{"formula": "substitutional Ti on the Sc sublattice at the Σ3 (112)[11̄0] symmetric tilt boundary in L12 Al₃Sc", "case": "solute coverage of 0.61 nm⁻²", "xc": "DFT (PBEsol)", "remark": "not checked against measurements", "segregation energy from the same sort of site in bulk Al3Sc (negative if bound) (most stable site) [eV]": -0.44}